Calculated properties

Ir(111) with a quarter monolayer of O adsorbed at fcc hollows in a (2×2) pattern, surface Ir atom (bonded to 9 Ir, and to 2 C of the adsorbate; 1.1 Å below the adsorbate-free surface's top heavy atom; one of 2 alike) beside the adsorbed product of the step RuCp2 → Ru(C5H5)* + C5H5*, surface coverage 0.98 nm⁻² / r2SCAN on r2SCAN+rVV10 geometries (remark: the product may have lower forms) / Bader charge of Ir (ground state) 0.07 e / Bader charge of Ir (with the core hole, counting its charge) -0.09 e / range of the initial-state Ir 4f7/2 shifts over the like atoms (highest less lowest) 0.10 eV